HSE06 hybrid DFT gives ordered Cd₀.₂₅Hg₀.₂₅Zn₀.₅Se (space group P3m1) (at 4 GPa) a minimum optical phonon frequency ω_min at the Γ point (imaginary modes negative) of 18.03 1/cm.
rVV10 predicts that Y3H3I2ClBr3 (space group Cm) (on the lattice of Ac3H3I2ClBr3) has a minimum optical phonon frequency ω_min at the Γ point (imaginary modes negative) of 55.29 1/cm.
r2SCAN meta-GGA predicts that ordered HgBeS₀.₅Se₁.₅ (space group P3m1) has a minimum optical phonon frequency ω_min at the Γ point (imaginary modes negative) of 10.54 1/cm.
HSE06 hybrid DFT gives NiSn2 (space group Fm-3m) a minimum optical phonon frequency ω_min at the Γ point (imaginary modes negative) of 146.3 1/cm.
DFT (PBEsol) gives Ru₂MoTi₃ (space group Cmmm) a minimum optical phonon frequency ω_min at the Γ point (imaginary modes negative) of 145.2 1/cm.
HSE06 hybrid DFT gives CoSi (space group Pnma) (-1.2% biaxial strain in the (001) plane) a minimum optical phonon frequency ω_min at the Γ point (imaginary modes negative) of 138.8 1/cm.
DFT (PBEsol) predicts that Nb₂SrSe₆ (space group C2/m) has a minimum optical phonon frequency ω_min at the Γ point (imaginary modes negative) of 27.27 1/cm.
PET-MAD-S 1.6 (machine-learned potential) gives ordered Fe₃Al₀.₅Ga₀.₅Si₂ (space group I4/mmm) (-1.5% uniaxial strain along [001]) a minimum optical phonon frequency ω_min at the Γ point (imaginary modes negative) of 163.6 1/cm.
r2SCAN meta-GGA gives Fe₃WSi₂ (space group P4/mmm) a minimum optical phonon frequency ω_min at the Γ point (imaginary modes negative) of 130.8 1/cm.
r2SCAN meta-GGA predicts that AuCs₄HCl₂ (space group P2/m) has a minimum optical phonon frequency ω_min at the Γ point (imaginary modes negative) of 22.81 1/cm.
DFT (PBEsol) predicts that Zr₃N (space group R3̄c) has a minimum optical phonon frequency ω_min at the Γ point (imaginary modes negative) of 108.1 1/cm, a basal-plane ρe-ph at room temperature of 64.97 uOhm cm, a c-axis electron-phonon resistivity at room temperature of 41.34 uOhm cm, an electron-phonon interaction constant lambda of 0.505 and an electron mean free path at room temperature of 2.957 nm.
r2SCAN+rVV10 predicts that WTaSe₂Te₂ (space group P3m1) has a minimum optical phonon frequency ω_min at the Γ point (imaginary modes negative) of 19.20 1/cm.
SevenNet-l3i5 (machine-learned potential) gives BiCoS (space group Pmn2₁) (+2.25% biaxial strain in the (010) plane, other dimensions held) a minimum optical phonon frequency ω_min at the Γ point (imaginary modes negative) of 58.47 1/cm.
DFT (PBEsol) gives RbSiH₂ (space group C2) (+2% biaxial strain in the (100) plane, other dimensions held) a minimum optical phonon frequency ω_min at the Γ point (imaginary modes negative) of 53.39 1/cm, a mean clamped-ion dielectric constant of 3.475 and an orientationally averaged refractive index in the long-wavelength limit of 1.864.
r2SCAN meta-GGA predicts that Al₂Ga₂N₃As (space group P3m1) (+1% biaxial strain in the (0001) plane) has a minimum optical phonon frequency ω_min at the Γ point (imaginary modes negative) of 67.05 1/cm.
r2SCAN meta-GGA gives Na2Cd2F4BrCl (space group I4mm) a minimum optical phonon frequency ω_min at the Γ point (imaginary modes negative) of 42.14 1/cm, a mean clamped-ion dielectric constant of 2.470, an orientationally averaged refractive index in the long-wavelength limit of 1.572 and an optical anisotropy Δn (ne − no) of 0.104.
r2SCAN meta-GGA predicts that MgLa2TiO6 (space group R-3) has a minimum optical phonon frequency ω_min at the Γ point (imaginary modes negative) of -28.31 1/cm, a mean clamped-ion dielectric constant of 4.851, an orientationally averaged refractive index in the long-wavelength limit of 2.202 and an optical anisotropy Δn (ne − no) of -0.064.
r2SCAN meta-GGA predicts that ordered AlP₀.₇₅As₀.₂₅ (space group R3̄m) has a minimum optical phonon frequency ω_min at the Γ point (imaginary modes negative) of 86.18 1/cm.
r2SCAN meta-GGA predicts that BaAu2SiTe3Se (space group Cm) (on the lattice of BaAg2SiTe3Se) has a minimum optical phonon frequency ω_min at the Γ point (imaginary modes negative) of 11.11 1/cm.
DFT (PBEsol) gives SnCdK₂S₄ (space group C2) a minimum optical phonon frequency ω_min at the Γ point (imaginary modes negative) of 57.10 1/cm, a mean clamped-ion dielectric constant of 4.703 and an orientationally averaged refractive index in the long-wavelength limit of 2.169.
HSE06 hybrid DFT gives WC-type MoN (+2.4% shear strain between [11-20] and [0001]) a minimum optical phonon frequency ω_min at the Γ point (imaginary modes negative) of 485.0 1/cm.
SevenNet-l3i5 (machine-learned potential) gives GaInFeMn (space group Pmmm) (-2% biaxial strain in the (010) plane) (remark: doubtful: it relaxed to a cell whose proportions differ from the given one's by over 8%) a minimum optical phonon frequency ω_min at the Γ point (imaginary modes negative) of 76.62 1/cm.
HISS predicts that BaGe2 (space group P-3m1) (on the lattice of BaSi2) has a minimum optical phonon frequency ω_min at the Γ point (imaginary modes negative) of 112.1 1/cm.
r2SCAN meta-GGA predicts that Sn9Si (space group R3m) (+1% biaxial strain in the (0001) plane) has a minimum optical phonon frequency ω_min at the Γ point (imaginary modes negative) of 28.39 1/cm.
r2SCAN meta-GGA predicts that Al₂InNAs₂ (space group Cm) (at 8 GPa) has a minimum optical phonon frequency ω_min at the Γ point (imaginary modes negative) of 61.68 1/cm.
HSE06 hybrid DFT gives NiRh₅ (space group P4/mmm) a minimum optical phonon frequency ω_min at the Γ point (imaginary modes negative) of 98.59 1/cm.
r2SCAN meta-GGA gives AlFrO₂ (space group Fd3̄m) a minimum optical phonon frequency ω_min at the Γ point (imaginary modes negative) of 89.69 1/cm, a mean clamped-ion dielectric constant of 3.305, an orientationally averaged refractive index in the long-wavelength limit of 1.818 and an optical anisotropy Δn (ne − no) of 0.000.
DFT (PBEsol) gives In₃LiBa (space group I4̄m2) a minimum optical phonon frequency ω_min at the Γ point (imaginary modes negative) of 48.01 1/cm.
PET-OMAD-S (machine-learned potential) predicts that In₂CaGe₂ (space group P3̄m1) has a minimum optical phonon frequency ω_min at the Γ point (imaginary modes negative) of 74.87 1/cm.
DFT (PBEsol) predicts that ordered MgSe₀.₅Te₀.₅ (space group P4/mmm) has a minimum optical phonon frequency ω_min at the Γ point (imaginary modes negative) of 36.66 1/cm.
DFT (PBEsol) predicts that BiCa₂K₂As (space group P4mm) (+1.5% biaxial strain in the (001) plane, other dimensions held) has a minimum optical phonon frequency ω_min at the Γ point (imaginary modes negative) of 38.76 1/cm.
DFT (PBEsol) predicts that W₂NbTiN₄ (space group Amm2) has a minimum optical phonon frequency ω_min at the Γ point (imaginary modes negative) of 167.7 1/cm, an electron-phonon interaction constant lambda of 0.290 and an electron mean free path at room temperature of 8.554 nm.